First-principles data

Y<sub>2</sub>Zr<sub>3</sub>Rh<sub>2</sub> in C2/m by DFT-r2SCAN => ω<sub>p</sub> 2.78 eV, rms Fermi velocity ⟨v_F²⟩^(1/2) 2.68 ×10⁵ m/s, λ × ρ<sub>0</sub> 18.5 ×10⁻¹⁶ Ω m², min. plasma freq. 2.18 eV, highest plasma frequency ω<sub>p</sub> in any direction 3.07 eV, resistivity × MFP along the best axis 15.5 ×10⁻¹⁶ Ω m²
NaTl<sub>2</sub>CuF<sub>8</sub> in P-1 by r2SCAN+U => ω<sub>p</sub> 1.66 eV, rms Fermi velocity ⟨v_F²⟩^(1/2) 3.63 ×10⁵ m/s, λ × ρ<sub>0</sub> 69.4 ×10⁻¹⁶ Ω m², min. plasma freq. 0.69 eV, highest plasma frequency ω<sub>p</sub> in any direction 2.18 eV, resistivity × MFP along the best axis 40.9 ×10⁻¹⁶ Ω m²
YPd<sub>6</sub>Au<sub>5</sub> in Cmmm by DFT-r2SCAN => ω<sub>p</sub> 4.35 eV, rms Fermi velocity ⟨v_F²⟩^(1/2) 6.92 ×10⁵ m/s, λ × ρ<sub>0</sub> 19.4 ×10⁻¹⁶ Ω m², min. plasma freq. 4.32 eV, highest plasma frequency ω<sub>p</sub> in any direction 4.41 eV, resistivity × MFP along the best axis 19.0 ×10⁻¹⁶ Ω m²
SrIrO3 in Cmcm by DFT-r2SCAN => ω<sub>p</sub> 1.46 eV, rms Fermi velocity ⟨v_F²⟩^(1/2) 1.93 ×10⁵ m/s, λ × ρ<sub>0</sub> 46.5 ×10⁻¹⁶ Ω m², min. plasma freq. 0.14 eV, highest plasma frequency ω<sub>p</sub> in any direction 2.33 eV, resistivity × MFP along the best axis 18.2 ×10⁻¹⁶ Ω m²
Sr<sub>2</sub>Ir<sub>2</sub>Zn in Immm by DFT-r2SCAN => ω<sub>p</sub> 4.02 eV, rms Fermi velocity ⟨v_F²⟩^(1/2) 5.59 ×10⁵ m/s, λ × ρ<sub>0</sub> 18.2 ×10⁻¹⁶ Ω m², min. plasma freq. 2.38 eV, highest plasma frequency ω<sub>p</sub> in any direction 5.28 eV, resistivity × MFP along the best axis 11.7 ×10⁻¹⁶ Ω m²
Sr2RuGa2 in C2/m by DFT-r2SCAN => ω<sub>p</sub> 2.60 eV, rms Fermi velocity ⟨v_F²⟩^(1/2) 3.21 ×10⁵ m/s, λ × ρ<sub>0</sub> 25.2 ×10⁻¹⁶ Ω m², min. plasma freq. 1.63 eV, highest plasma frequency ω<sub>p</sub> in any direction 3.54 eV, resistivity × MFP along the best axis 13.7 ×10⁻¹⁶ Ω m²
Hf6AlSn2 in P-62m by DFT-r2SCAN => ω<sub>p</sub> 2.87 eV, rms Fermi velocity ⟨v_F²⟩^(1/2) 3.78 ×10⁵ m/s, λ × ρ<sub>0</sub> 22.8 ×10⁻¹⁶ Ω m², min. plasma freq. 1.97 eV, highest plasma frequency ω<sub>p</sub> in any direction 4.11 eV, resistivity × MFP along the best axis 10.9 ×10⁻¹⁶ Ω m²
CoCuZnGa in P4mm by DFT-r2SCAN => ω<sub>p</sub> 5.18 eV, rms Fermi velocity ⟨v_F²⟩^(1/2) 6.12 ×10⁵ m/s, λ × ρ<sub>0</sub> 12.2 ×10⁻¹⁶ Ω m², min. plasma freq. 4.67 eV, highest plasma frequency ω<sub>p</sub> in any direction 5.42 eV, resistivity × MFP along the best axis 11.4 ×10⁻¹⁶ Ω m²
CaAgIn<sub>3</sub> in P2<sub>1</sub>/m by DFT-r2SCAN => ω<sub>p</sub> 4.71 eV, rms Fermi velocity ⟨v_F²⟩^(1/2) 8.10 ×10⁵ m/s, λ × ρ<sub>0</sub> 19.0 ×10⁻¹⁶ Ω m², min. plasma freq. 3.15 eV, highest plasma frequency ω<sub>p</sub> in any direction 5.79 eV, resistivity × MFP along the best axis 13.2 ×10⁻¹⁶ Ω m²
LaRuPtGa₂ in P4/nmm by DFT-r2SCAN => ω<sub>p</sub> 3.56 eV, rms Fermi velocity ⟨v_F²⟩^(1/2) 3.76 ×10⁵ m/s, λ × ρ<sub>0</sub> 15.9 ×10⁻¹⁶ Ω m², min. plasma freq. 2.89 eV, highest plasma frequency ω<sub>p</sub> in any direction 3.85 eV, resistivity × MFP along the best axis 14.2 ×10⁻¹⁶ Ω m²
NbAuGa in P2<sub>1</sub>/m by DFT-r2SCAN => ω<sub>p</sub> 4.63 eV, rms Fermi velocity ⟨v_F²⟩^(1/2) 6.40 ×10⁵ m/s, λ × ρ<sub>0</sub> 15.2 ×10⁻¹⁶ Ω m², min. plasma freq. 3.80 eV, highest plasma frequency ω<sub>p</sub> in any direction 5.69 eV, resistivity × MFP along the best axis 10.3 ×10⁻¹⁶ Ω m²
ZnGa<sub>2</sub>Al<sub>4</sub> in P2<sub>1</sub>/m by DFT-r2SCAN => ω<sub>p</sub> 9.04 eV, rms Fermi velocity ⟨v_F²⟩^(1/2) 12.0 ×10⁵ m/s, λ × ρ<sub>0</sub> 7.67 ×10⁻¹⁶ Ω m², min. plasma freq. 8.61 eV, highest plasma frequency ω<sub>p</sub> in any direction 9.72 eV, resistivity × MFP along the best axis 6.72 ×10⁻¹⁶ Ω m²
ordered Hf<sub>1.5</sub>Zr<sub>1.5</sub>Co<sub>2</sub> in Amm2 by DFT-r2SCAN => ω<sub>p</sub> 2.10 eV, rms Fermi velocity ⟨v_F²⟩^(1/2) 1.84 ×10⁵ m/s, λ × ρ<sub>0</sub> 22.6 ×10⁻¹⁶ Ω m², min. plasma freq. 1.47 eV, highest plasma frequency ω<sub>p</sub> in any direction 2.80 eV, resistivity × MFP along the best axis 13.5 ×10⁻¹⁶ Ω m²
Ta6CN in P-31c by DFT-r2SCAN => ω<sub>p</sub> 2.55 eV, rms Fermi velocity ⟨v_F²⟩^(1/2) 2.19 ×10⁵ m/s, λ × ρ<sub>0</sub> 17.6 ×10⁻¹⁶ Ω m², min. plasma freq. 2.47 eV, highest plasma frequency ω<sub>p</sub> in any direction 2.72 eV, resistivity × MFP along the best axis 16.7 ×10⁻¹⁶ Ω m²
SrSc<sub>2</sub>Pt<sub>9</sub> in R-3m by DFT-r2SCAN => ω<sub>p</sub> 3.57 eV, rms Fermi velocity ⟨v_F²⟩^(1/2) 3.26 ×10⁵ m/s, λ × ρ<sub>0</sub> 13.6 ×10⁻¹⁶ Ω m², min. plasma freq. 2.54 eV, highest plasma frequency ω<sub>p</sub> in any direction 3.99 eV, resistivity × MFP along the best axis 11.3 ×10⁻¹⁶ Ω m²
Sc5Ga4 in C2/m by DFT-r2SCAN => ω<sub>p</sub> 2.32 eV, rms Fermi velocity ⟨v_F²⟩^(1/2) 2.71 ×10⁵ m/s, λ × ρ<sub>0</sub> 26.2 ×10⁻¹⁶ Ω m², min. plasma freq. 1.98 eV, highest plasma frequency ω<sub>p</sub> in any direction 2.66 eV, resistivity × MFP along the best axis 19.6 ×10⁻¹⁶ Ω m²
LaCr2C2 in I4/mmm by DFT-r2SCAN => ω<sub>p</sub> 3.36 eV, rms Fermi velocity ⟨v_F²⟩^(1/2) 3.73 ×10⁵ m/s, λ × ρ<sub>0</sub> 17.9 ×10⁻¹⁶ Ω m², min. plasma freq. 1.97 eV, highest plasma frequency ω<sub>p</sub> in any direction 3.87 eV, resistivity × MFP along the best axis 14.1 ×10⁻¹⁶ Ω m²
Ba<sub>3</sub>YIr<sub>2</sub>O<sub>9</sub> in P-3m1 by DFT-r2SCAN => ω<sub>p</sub> 1.13 eV, rms Fermi velocity ⟨v_F²⟩^(1/2) 1.88 ×10⁵ m/s, λ × ρ<sub>0</sub> 79.9 ×10⁻¹⁶ Ω m², min. plasma freq. 0.82 eV, highest plasma frequency ω<sub>p</sub> in any direction 1.25 eV, resistivity × MFP along the best axis 69.5 ×10⁻¹⁶ Ω m²
YSc<sub>5</sub>Ir<sub>6</sub> in Cmmm by DFT-r2SCAN => ω<sub>p</sub> 4.28 eV, rms Fermi velocity ⟨v_F²⟩^(1/2) 6.50 ×10⁵ m/s, λ × ρ<sub>0</sub> 19.3 ×10⁻¹⁶ Ω m², min. plasma freq. 3.62 eV, highest plasma frequency ω<sub>p</sub> in any direction 5.31 eV, resistivity × MFP along the best axis 10.9 ×10⁻¹⁶ Ω m²
Ni<sub>4</sub>CoFeS<sub>8</sub> in F-43m by DFT-r2SCAN => ω<sub>p</sub> 2.29 eV, rms Fermi velocity ⟨v_F²⟩^(1/2) 2.31 ×10⁵ m/s, λ × ρ<sub>0</sub> 23.4 ×10⁻¹⁶ Ω m², spin polarization of the current -40 %
Li<sub>3</sub>AuGa<sub>2</sub> in I4<sub>1</sub>/amd by DFT-r2SCAN => ω<sub>p</sub> 6.39 eV, rms Fermi velocity ⟨v_F²⟩^(1/2) 9.69 ×10⁵ m/s, λ × ρ<sub>0</sub> 12.1 ×10⁻¹⁶ Ω m², min. plasma freq. 5.54 eV, highest plasma frequency ω<sub>p</sub> in any direction 6.78 eV, resistivity × MFP along the best axis 10.7 ×10⁻¹⁶ Ω m²
LaCo<sub>3</sub>Ge<sub>2</sub> in P6<sub>3</sub>/mmc by DFT-r2SCAN => ω<sub>p</sub> 2.88 eV, rms Fermi velocity ⟨v_F²⟩^(1/2) 2.26 ×10⁵ m/s, λ × ρ<sub>0</sub> 17.3 ×10⁻¹⁶ Ω m², min. plasma freq. 1.95 eV, highest plasma frequency ω<sub>p</sub> in any direction 3.25 eV, resistivity × MFP along the best axis 13.6 ×10⁻¹⁶ Ω m²
Ca<sub>3</sub>Au<sub>2</sub>Pb<sub>3</sub> in P-62m by DFT-r2SCAN => ω<sub>p</sub> 4.75 eV, rms Fermi velocity ⟨v_F²⟩^(1/2) 7.03 ×10⁵ m/s, λ × ρ<sub>0</sub> 18.0 ×10⁻¹⁶ Ω m², min. plasma freq. 3.72 eV, highest plasma frequency ω<sub>p</sub> in any direction 6.32 eV, resistivity × MFP along the best axis 11.8 ×10⁻¹⁶ Ω m²
Ba<sub>3</sub>Ga<sub>2</sub>SnGe in Imm2 by DFT-r2SCAN => ω<sub>p</sub> 2.11 eV, rms Fermi velocity ⟨v_F²⟩^(1/2) 4.21 ×10⁵ m/s, λ × ρ<sub>0</sub> 47.9 ×10⁻¹⁶ Ω m², min. plasma freq. 0.77 eV, highest plasma frequency ω<sub>p</sub> in any direction 2.85 eV, resistivity × MFP along the best axis 27.1 ×10⁻¹⁶ Ω m²